Relaxed structures from a DFT study of antisite disorder in Zr2Si (I4/mcm); long-range order parameter 0.74, where 1 is ordered and 0 random

They can include metastable forms, forms that only their symmetry keeps from distorting, and reference structures, such as a clean host or a free molecule. Many lattices were held, and may come from another functional. Learned potentials proposed many of the starting structures, and made any amorphous part.

A periodic cell (70 Si and 140 Zr atoms), relaxed in PBEsol with the lattice free:
210
Lattice="-13.1899 -6.5945 5.2416 -6.6166 13.2034 -5.2783 -3.3295 -9.9271 -13.2313" pbc="T T T"
Si -9.9 3.258 -17.087
Zr -8.951 -1.065 -15.948
Zr -10.99 1.073 -15.839
Zr -8.838 4.424 -14.729
Zr -10.064 -3.366 -14.531
Zr -14.003 0.229 -14.243
Zr -14.284 -2.442 -13.366
Zr -12.222 -4.472 -13.275
Zr -5.632 -4.349 -13.252
Zr -8.892 1.111 -13.253
Zr -4.269 -7.59 -13.17
Zr -8.827 -5.655 -13.222
Zr -7.724 -2.291 -13.168
Zr -17.464 -1.023 -13.25
Zr -10.989 -1.034 -13.216
Zr -12.049 2.209 -13.208
Zr -20.878 -2.198 -13.074
Si -16.111 1.344 -13.013
Si -7.609 3.705 -12.449
Si -19.969 -6.734 -12.083
Si -13.232 -6.64 -11.951
Si -6.716 -0.036 -11.951
Si -9.96 -9.868 -11.936
Si -6.597 -6.651 -11.933
Si -9.951 3.255 -11.907
Si -9.955 -3.36 -11.846
Si -13.045 -0.095 -11.825
Zr -16.827 -4.014 -11.729
Zr -20.748 -4.495 -10.753
Zr -15.397 -1.054 -10.835
Zr -14.297 2.079 -10.776
Zr -7.675 -10.772 -10.724
Zr -18.862 -8.859 -10.673
Zr -15.561 -7.489 -10.667
Zr -4.389 -5.572 -10.67
Zr -14.164 -4.325 -10.687
Zr -5.58 -8.884 -10.609
Zr -12.229 -8.831 -10.612
Zr -8.874 -7.646 -10.645
Zr -11.007 -5.607 -10.593
Zr -7.685 -4.406 -10.599
Zr -5.672 -2.255 -10.568
Zr -8.899 -1.093 -10.551
Zr -17.634 1.074 -10.599
Zr -12.192 4.208 -10.635
Zr -8.876 5.419 -10.631
Zr -10.843 -12.112 -10.51
Zr -14.327 -10.904 -10.516
Si -17.953 -6.147 -10.486
Zr -12.164 -2.314 -10.526
Zr -18.735 -2.095 -10.502
Zr -10.925 0.994 -10.517
Zr -7.803 2.016 -10.415
Si -20.029 0.143 -9.576
Si -16.627 -9.727 -9.369
Si -13.061 -13.176 -9.251
Si -9.973 -9.772 -9.341
Si -20 -6.72 -9.271
Si -6.665 -6.665 -9.329
Si -13.298 -6.574 -9.295
Si -9.939 -3.368 -9.259
Si -16.382 -3.213 -9.331
Si -13.22 -0.022 -9.268
Si -6.637 6.453 -9.322
Si -9.965 3.244 -9.191
Zr -16.369 3.267 -9.208
Si -6.638 -0.102 -9.134
Si -17.027 -0.863 -8.721
Si -15.937 -11.814 -8.219
Zr -2.385 -5.686 -8.174
Zr -18.847 -4.436 -8.182
Zr -5.682 -4.431 -8.059
Zr -12.173 -10.846 -8.025
Zr -7.668 -8.958 -8.002
Zr -14.372 -8.785 -7.983
Zr -17.665 -7.619 -7.994
Zr -11.039 -7.611 -7.991
Zr -8.932 -5.612 -7.972
Zr -15.54 -5.474 -7.97
Zr -18.865 2.277 -7.981
Zr -8.881 7.506 -8.022
Zr -4.525 -7.714 -7.915
Zr -12.204 -4.363 -7.924
Zr -7.715 -2.352 -7.921
Zr -14.209 -2.214 -7.908
Zr -10.967 -1.116 -7.928
Zr -8.907 0.96 -7.865
Zr -12.19 2.197 -7.866
Zr -7.731 4.279 -7.877
Zr -4.377 -1.098 -7.844
Zr -10.978 5.442 -7.807
Zr -15.4 0.973 -7.726
Zr -5.541 2.104 -7.716
Zr -14.261 4.242 -7.547
Zr -19.298 -0.669 -7.232
Si -3.457 -3.563 -6.874
Zr -16.859 -2.729 -6.786
Si -13.059 -13.109 -6.749
Si -16.658 -9.764 -6.665
Si -6.681 -6.65 -6.673
Si -13.299 -6.58 -6.66
Zr -9.759 9.922 -6.704
Si -10.028 -9.788 -6.622
Si -9.966 -3.365 -6.609
Si -13.099 -0.063 -6.579
Si -6.67 -0.138 -6.58
Si -6.689 6.541 -6.615
Si -9.948 3.229 -6.549
Si -16.621 3.272 -6.525
Si -13.251 6.571 -6.477
Si -15.353 -13.41 -6.202
Zr -20.77 1.847 -5.678
Zr -14.377 -10.872 -5.572
Zr -8.93 -7.614 -5.437
Zr -17.729 -5.649 -5.419
Zr -4.367 -5.632 -5.406
Zr -12.26 -8.812 -5.318
Zr -15.516 -7.608 -5.265
Zr -14.167 -4.353 -5.261
Zr -7.736 -4.419 -5.335
Zr -5.652 -2.415 -5.324
Zr -8.869 -1.145 -5.269
Zr -10.904 0.978 -5.255
Zr -7.685 2.176 -5.308
Zr -18.9 4.164 -5.269
Zr -5.59 4.348 -5.275
Zr -11.039 -5.565 -5.246
Zr -12.144 -2.278 -5.213
Si -3.926 -0.105 -5.227
Zr -17.577 1.019 -5.233
Si -13.938 2.13 -5.205
Zr -12.17 4.293 -5.15
Zr -8.928 5.495 -5.243
Zr -15.664 5.627 -5.213
Zr -11.038 7.579 -5.154
Zr -7.63 8.821 -5.217
Zr -15.293 -0.921 -5.15
Zr -18.998 -2.57 -5.042
Zr -2.847 -2.924 -4.458
Si -16.603 -9.91 -4.09
Si -6.634 -0.078 -4.03
Si -9.866 3.213 -3.981
Si -16.616 3.272 -3.96
Si -3.339 3.39 -3.962
Si -13.387 6.553 -4.001
Si -6.668 6.556 -4.005
Zr -6.627 -6.749 -3.922
Si -13.275 -6.607 -3.897
Zr -16.409 -3.602 -3.912
Si -9.929 -3.35 -3.907
Si -13.095 -0.059 -3.877
Si -9.921 9.958 -3.886
Zr -2.203 1.065 -3.027
Zr -5.472 2.134 -2.751
Si -11.235 5.874 -2.794
Zr -12.294 8.707 -2.782
Zr -10.912 -7.718 -2.665
Zr -0.804 -1.929 -2.689
Zr -17.566 -1.058 -2.675
Zr -4.456 -1.011 -2.665
Zr -8.823 0.994 -2.675
Zr -15.407 1.078 -2.735
Zr -18.89 2.185 -2.722
Zr -12.143 2.229 -2.7
Zr -7.584 4.187 -2.74
Zr -14.339 4.28 -2.688
Zr -4.374 5.517 -2.657
Zr -15.547 7.697 -2.687
Zr -9.033 7.66 -2.695
Zr -14.396 -8.901 -2.649
Zr -5.527 -4.374 -2.609
Zr -7.621 -2.274 -2.643
Zr -10.932 -1.055 -2.596
Zr -17.583 5.502 -2.622
Zr -8.867 -5.515 -2.55
Zr -14.18 -2.23 -2.51
Zr -12.091 -4.438 -2.395
Zr -15.308 -5.616 -1.951
Si -13.017 -6.862 -1.51
Si -16.612 3.202 -1.409
Si -9.814 3.188 -1.421
Si -3.22 3.236 -1.363
Si -16.512 -3.185 -1.256
Si -9.804 -3.156 -1.333
Si -6.619 -0.008 -1.328
Si -13.191 0.072 -1.3
Si -13.371 6.602 -1.288
Zr -11.941 4.34 -0.342
Zr -15.694 5.51 -0.19
Si -10.282 -5.167 -0.093
Zr -17.62 0.983 -0.09
Zr -4.347 1.058 -0.052
Zr -18.811 4.422 -0.065
Zr -5.573 -2.2 0.044
Zr -15.443 -0.968 0.008
Zr -8.837 -0.989 0.017
Zr -2.16 -0.922 0.01
Zr -10.948 1.067 0
Zr -7.63 2.248 -0.041
Zr -14.271 2.359 -0.009
Si -14.674 -7.4 0.069
Zr -7.629 -4.308 0.053
Si -14.329 -3.691 0.092
Zr -12.074 -2.176 0.072
Zr -12.645 -5.831 0.813
Si -13.202 0.108 1.314
Si -9.777 -3.119 1.416
Zr -14.268 -2.127 2.627
Zr -12.03 -3.981 2.903
Si -13.116 -6.336 3.818

A periodic cell (70 Si and 140 Zr atoms), relaxed in PBEsol with the lattice free:
210
Lattice="-3.3621 -3.3313 -13.2229 -3.3167 -16.515 2.597 -16.4948 3.2822 2.5768" pbc="T T T"
Si -6.618 -6.445 -11.938
Zr -3.11 -3.279 -11.851
Zr -12.303 -8.967 -10.789
Zr -14.314 -4.442 -10.75
Zr -5.716 -8.705 -10.689
Zr -11.033 -5.689 -10.695
Zr -12.247 -2.346 -10.691
Zr -7.701 -10.965 -10.563
Zr -7.765 -4.268 -10.562
Zr -5.455 -2.323 -10.649
Zr -15.438 -1.107 -10.634
Zr -7.551 -17.425 -10.513
Si -8.706 -7.27 -10.534
Zr -4.465 -5.5 -10.473
Zr -8.85 -14.354 -10.439
Si -10.282 -12.209 -9.915
Si -13.297 -6.759 -9.489
Si -16.596 -9.929 -9.387
Si -9.946 -9.886 -9.356
Si -19.873 -6.612 -9.435
Si -10.176 -3.463 -9.414
Si -13.359 -13.321 -9.332
Si -6.615 -13.174 -9.267
Si -16.491 -3.368 -9.297
Si -10.064 -16.623 -9.203
Si -6.661 -6.453 -9.171
Si -3.36 -3.244 -9.162
Si -12.575 -4.595 -8.442
Zr -12.412 -17.689 -8.154
Si -21.822 -12.336 -8.221
Zr -12.2 -11.078 -8.177
Zr -20.744 -15.46 -8.1
Zr -17.562 -14.322 -8.064
Zr -18.809 -11.003 -8.063
Zr -20.929 -8.951 -8.12
Zr -14.295 -8.924 -8.109
Zr -7.778 -8.813 -8.106
Zr -11.055 -7.771 -8.135
Zr -17.61 -7.677 -8.125
Zr -15.458 -5.658 -8.113
Zr -9.034 -5.612 -8.07
Zr -18.809 -4.359 -8.126
Zr -14.168 -2.321 -8.09
Zr -10.874 -1.104 -8.086
Zr -5.604 -17.31 -7.979
Zr -14.298 -15.538 -8.045
Zr -11.015 -14.322 -8.025
Zr -15.549 -12.179 -8.04
Si -8.241 -2.925 -8.001
Zr -8.773 -12.215 -7.855
Zr -5.733 -11 -7.855
Zr -4.465 -7.625 -7.929
Zr -5.738 -4.076 -7.888
Zr -17.475 -1.164 -7.869
Si -8.222 -15.806 -7.722
Si -16.469 -16.583 -6.757
Si -13.284 -13.25 -6.768
Si -10.011 -10.016 -6.786
Si -16.537 -9.84 -6.781
Si -13.239 -6.794 -6.768
Si -13.067 -0.083 -6.789
Zr -20.07 -6.673 -6.744
Si -10.236 -3.504 -6.74
Si -19.721 -13.294 -6.599
Si -6.596 -13.28 -6.593
Si -3.402 -3.203 -6.545
Zr -6.702 -6.518 -6.387
Zr -16.495 -3.314 -6.342
Zr -10.32 -17.237 -6.248
Zr -13.901 -4.41 -5.738
Zr -8.747 -1.453 -5.62
Zr -18.716 -15.658 -5.509
Zr -17.517 -12.022 -5.534
Zr -20.856 -11.023 -5.462
Zr -17.803 -5.705 -5.493
Zr -5.528 -15.476 -5.391
Zr -15.541 -14.291 -5.389
Zr -8.93 -14.302 -5.365
Zr -11.06 -12.199 -5.393
Zr -14.332 -10.952 -5.445
Zr -7.735 -10.98 -5.358
Zr -18.782 -8.89 -5.357
Zr -12.2 -8.945 -5.402
Zr -9.087 -7.871 -5.442
Zr -15.516 -7.614 -5.391
Zr -12.183 -2.189 -5.384
Zr -15.331 -0.848 -5.368
Zr -7.634 -17.438 -5.282
Zr -4.382 -12.156 -5.305
Zr -11.002 -5.647 -5.332
Zr -17.66 1.068 -5.3
Zr -12.232 -15.35 -5.241
Zr -5.648 -8.925 -5.19
Zr -4.339 -5.461 -5.175
Zr -18.935 -2.195 -5.234
Zr -5.592 -2.124 -5.163
Zr -7.871 -4.22 -5.119
Si -6.664 -13.24 -4.067
Si -13.401 -13.146 -4.12
Si -16.531 -9.856 -4.07
Si -13.301 -6.625 -4.111
Si -10.122 -3.275 -4.055
Si -3.303 -9.889 -3.99
Si -19.911 -6.623 -4.005
Si -13.079 -0.055 -3.991
Si -9.983 -10.019 -3.929
Si -3.295 -3.246 -3.94
Si -9.911 -16.349 -3.82
Zr -19.141 -13.497 -3.755
Zr -15.964 -4.408 -3.608
Zr -7.419 -6.535 -3.485
Si -11.229 -13.838 -3.094
Zr -8.969 -12.32 -2.754
Zr -15.622 -12.168 -2.808
Zr -12.252 -11.02 -2.767
Zr -11.047 -7.678 -2.804
Zr -17.583 -7.623 -2.758
Zr -12.339 -4.334 -2.785
Zr -17.555 -1.008 -2.778
Zr -10.882 -1.014 -2.776
Zr -15.376 1.12 -2.846
Zr -14.127 -15.533 -2.735
Zr -7.62 -15.545 -2.715
Zr -4.295 -14.208 -2.695
Zr -5.508 -10.957 -2.701
Zr -18.824 -10.853 -2.745
Zr -14.302 -8.877 -2.735
Zr -4.362 -7.648 -2.683
Zr -18.864 -4.303 -2.738
Zr -14.313 -2.107 -2.745
Zr -5.592 -17.532 -2.621
Si -16.916 -14.552 -2.605
Zr -7.714 -9.092 -2.563
Zr -2.329 -5.5 -2.615
Si -9.67 -5.335 -2.631
Zr -5.471 -4.355 -2.596
Si -7.04 -2.092 -2.622
Zr -4.282 -1.011 -2.621
Si -15.417 -6.29 -2.046
Si -13.456 -13.131 -1.532
Si -10.082 -3.228 -1.457
Si -16.546 -9.906 -1.441
Si -13.18 -6.68 -1.377
Si -16.618 -3.149 -1.358
Si -13.18 0.02 -1.418
Zr -6.489 -13.355 -1.348
Si -19.955 -13.163 -1.309
Si -3.303 -9.859 -1.339
Si -3.281 -3.248 -1.301
Si -6.418 -0.053 -1.309
Zr -10.713 -15.945 -1.223
Si -6.337 -6.634 -1.166
Zr -10.043 -10.084 -0.966
Zr -8.927 -7.29 -0.483
Zr -7.781 -4.392 -0.398
Zr -11.088 -12.765 -0.31
Zr -8.791 -1.102 -0.322
Zr -17.578 -12.172 -0.178
Zr -17.538 -5.546 -0.166
Zr -14.372 -4.385 -0.226
Zr -15.466 -14.272 -0.124
Zr -7.465 -11.234 -0.116
Zr -14.316 -10.98 -0.129
Zr -18.744 -8.829 -0.07
Zr -11.109 -5.459 -0.142
Zr -12.239 -2.263 -0.128
Zr -15.455 -0.993 -0.09
Zr -17.511 1.066 -0.085
Zr -12.287 -8.832 -0.031
Zr -15.464 -7.796 0.024
Zr -2.302 -7.61 -0.008
Zr -1.056 -4.283 -0.008
Zr -5.557 -2.32 0.009
Zr -2.18 -1.01 -0.036
Zr -10.981 1.035 -0.047
Zr -5.426 -15.529 0.085
Zr -8.622 -14.344 0.138
Zr -5.56 -8.931 0.122
Zr -4.248 -12.079 0.151
Zr -4.357 -5.428 0.164
Si -12.779 -15.289 0.308
Si -9.905 -3.311 1.14
Si -19.748 -13.202 1.203
Si -6.764 -6.741 1.245
Si -13.277 -6.583 1.217
Si -16.549 -3.285 1.202
Si -6.673 -0.114 1.208
Si -13.167 -0.006 1.226
Si -13.319 -13.144 1.277
Si -16.543 -9.97 1.251
Si -6.449 -13.27 1.422
Si -3.312 -9.851 1.364
Zr -8.735 -9.302 1.624
Zr -11.014 -14.407 2.402
Zr -12.055 -11.011 2.424
Zr -17.506 -14.262 2.499
Zr -8.872 -12.272 2.543
Zr -15.476 -12.186 2.543
Zr -14.205 -8.908 2.538
Zr -11.063 -7.677 2.52
Zr -15.505 -5.566 2.52
Zr -12.201 -4.352 2.492
Zr -14.244 -2.247 2.498
Zr -15.373 0.983 2.503
Zr -18.716 -10.95 2.592
Zr -17.574 -7.671 2.578
Zr -7.603 -15.519 2.672
Si -13.168 -13.238 3.811
Si -16.394 -9.936 3.81
Si -19.7 -13.21 3.861

A periodic cell (70 Si and 140 Zr atoms), relaxed in PBEsol with the lattice free:
210
Lattice="-13.1647 6.552 0.0524 3.2802 9.9092 13.3366 3.3297 9.8018 -13.267" pbc="T T T"
Si 3.309 9.785 -11.858
Si -2.532 12.108 -11.185
Zr 1.102 10.829 -10.552
Zr -4.294 14.15 -10.629
Zr -7.581 15.257 -10.533
Si -3.229 9.839 -9.295
Si 0.077 13.023 -9.167
Si -9.788 16.318 -9.187
Zr -6.554 12.484 -9.089
Zr -3.849 12.268 -8.165
Zr 1.132 8.815 -7.963
Zr -0.943 10.822 -7.954
Zr -5.45 15.417 -7.983
Zr 2.313 12.034 -7.907
Zr 1.054 15.302 -7.873
Zr -8.672 14.136 -7.772
Zr -7.571 17.364 -7.842
Si -1.98 14.292 -7.598
Si 0.165 6.648 -6.657
Si -3.248 9.888 -6.736
Si 0.131 13.071 -6.551
Si -6.232 13.272 -6.621
Si -3.234 16.474 -6.57
Si -9.804 16.368 -6.536
Si -6.507 19.637 -6.524
Zr -5.35 10.944 -5.469
Zr -1.043 8.864 -5.395
Zr -2.131 12.083 -5.393
Zr 1.112 4.356 -5.304
Zr 2.458 7.551 -5.33
Zr -4.398 7.741 -5.262
Zr 1.11 10.856 -5.26
Zr -4.142 14.237 -5.304
Zr -2.165 18.645 -5.27
Zr -7.681 8.975 -5.191
Zr 2.308 14.112 -5.221
Zr -7.484 15.424 -5.216
Zr -0.981 15.369 -5.246
Zr 1.076 17.328 -5.24
Zr -5.455 17.418 -5.206
Zr -8.759 18.605 -5.218
Zr -7.572 21.883 -5.199
Si -9.25 11.823 -4.807
Si -3.247 9.894 -4.029
Zr -6.759 12.852 -4.027
Zr -0.012 6.602 -3.935
Si -6.649 6.73 -3.891
Si 0.025 13.116 -3.942
Si -9.813 16.396 -3.91
Si -3.227 16.419 -3.89
Si 3.338 16.354 -3.897
Si -6.547 19.623 -3.885
Si -9.975 9.707 -3.778
Si -0.091 19.596 -3.808
Si -4.032 12.264 -3.293
Zr 2.317 18.668 -2.684
Zr -2.336 7.702 -2.601
Zr -5.524 8.902 -2.605
Zr 1.095 8.901 -2.591
Zr -1.091 10.949 -2.636
Zr 2.259 12.066 -2.621
Zr 4.366 14.128 -2.59
Zr -2.216 14.183 -2.614
Zr 1.082 15.332 -2.606
Zr -7.538 17.357 -2.577
Zr -0.967 17.367 -2.573
Zr -4.27 18.665 -2.61
Zr -5.562 21.852 -2.609
Zr -4.436 5.676 -2.506
Zr -8.886 7.525 -2.508
Zr -12.192 8.713 -2.542
Zr -10.967 11.95 -2.461
Zr -8.962 14.153 -2.545
Zr -5.376 15.167 -2.479
Zr 5.571 17.431 -2.54
Zr -0.98 4.277 -2.378
Zr -7.799 10.774 -2.396
Si -2.785 21.033 -2.391
Si -3.364 3.274 -1.255
Si -0.058 6.62 -1.286
Si -3.25 9.867 -1.293
Si -6.793 13.049 -1.284
Si -0.019 13.123 -1.283
Si -9.802 16.404 -1.254
Si 3.297 16.389 -1.273
Si -3.233 16.485 -1.331
Si -6.515 19.641 -1.29
Si 0.109 19.682 -1.323
Si -6.593 6.674 -1.224
Si -9.958 9.69 -1.184
Zr 2.234 7.664 -0.05
Zr -2.557 12.227 -0.109
Zr -8.704 18.596 -0.061
Zr -2.202 18.717 -0.058
Zr -1.049 21.914 -0.112
Zr 1.044 4.205 0.029
Zr -1.072 8.883 0.021
Si -5.303 10.381 -0.039
Zr -1.013 15.436 -0.019
Zr -5.491 17.41 0.029
Zr -4.337 20.767 0.045
Zr -1.112 2.211 0.13
Zr -5.557 4.376 0.092
Zr -2.377 5.511 0.065
Zr -10.941 7.442 0.065
Zr -4.333 7.664 0.069
Zr 1.092 10.926 0.071
Zr -9.092 12.037 0.084
Zr 2.222 14.134 0.105
Zr -7.535 15.248 0.089
Zr 1.112 17.457 0.061
Zr 4.347 18.627 0.089
Zr 2.269 20.746 0.088
Zr -7.633 21.868 0.102
Zr -8.662 5.598 0.227
Zr -7.619 8.907 0.153
Si -4.35 14.474 0.266
Zr -5.695 23.962 0.296
Si -0.199 13.117 1.183
Si 0.075 19.666 1.244
Zr -0.006 6.457 1.346
Si -9.779 16.302 1.313
Si -3.37 3.255 1.406
Si -9.985 9.695 1.401
Si -3.252 9.835 1.384
Zr -6.607 12.29 1.398
Si 3.319 16.381 1.414
Si -3.236 16.548 1.381
Si -6.586 19.645 1.365
Si -3.245 22.977 1.369
Si -6.504 6.66 1.456
Si 2.822 12.063 1.902
Zr -2.21 14.21 2.522
Zr -2.035 20.719 2.466
Zr -1.134 10.883 2.604
Zr -8.825 7.591 2.732
Zr 1.002 8.736 2.693
Zr -5.579 8.995 2.666
Zr -4.202 12.173 2.695
Zr -5.549 15.318 2.67
Zr 1.019 15.477 2.719
Zr -7.622 17.404 2.676
Zr 5.566 17.443 2.74
Zr -0.994 17.596 2.663
Zr 2.294 18.667 2.696
Zr -4.349 18.758 2.741
Zr -5.632 21.862 2.695
Zr -1.153 4.243 2.792
Zr -2.317 7.588 2.776
Zr -12.148 8.754 2.767
Zr -10.816 11.999 2.826
Zr 4.261 14.129 2.755
Zr -8.775 14.245 2.795
Zr -4.433 5.406 2.877
Si -7.91 10.41 2.978
Zr 0.873 12.719 3.583
Zr 2.946 10.273 3.93
Si 0.038 6.449 4.046
Si -6.551 6.699 3.997
Si 3.352 16.458 4.044
Si -6.704 19.619 3.988
Si -9.956 9.746 4.143
Si -3.326 9.881 4.122
Si -6.527 13.221 4.103
Zr -3.261 16.398 4.096
Zr -2.336 12.29 4.925
Zr -1.091 8.6 5.23
Zr 1.102 17.567 5.333
Zr 1.059 4.277 5.391
Zr 2.283 7.551 5.393
Zr -4.312 7.665 5.397
Zr -7.605 8.836 5.379
Zr -5.537 10.956 5.383
Zr -8.779 12.045 5.352
Zr -7.659 15.398 5.412
Zr -2.312 18.95 5.374
Si -4.725 20.344 5.361
Zr -7.532 21.938 5.407
Zr 2.312 14.374 5.495
Zr -1.013 15.504 5.469
Zr -5.612 17.551 5.472
Zr -8.805 18.763 5.538
Zr -4.435 14.25 5.601
Zr 0.706 10.647 5.718
Si 0.011 6.509 6.703
Si 3.268 9.821 6.676
Zr -0.338 12.996 6.68
Si -6.654 13.166 6.771
Si -3.39 16.657 6.802
Si -6.639 19.72 6.813
Zr -2.435 10.359 7.101
Zr 1.053 15.675 7.792
Zr 2.295 12.09 7.995
Zr 1.047 8.705 8.052
Zr -7.606 10.865 8.074
Zr -4.468 12.107 8.143
Zr -2.466 14.41 8.108
Zr -7.703 17.541 8.077
Zr -8.834 14.228 8.184
Zr -5.626 15.452 8.193
Si -0.242 10.969 8.576
Si 3.151 9.901 9.345
Si -6.631 13.118 9.284
Zr 0.122 13.555 9.357
Si -7.832 15.989 10.323
Zr -2.129 12.053 10.539
Zr -4.235 14.249 10.719
Zr 1.089 10.962 10.864
Zr -6.908 13.945 11.756
Si 3.232 9.877 12.127
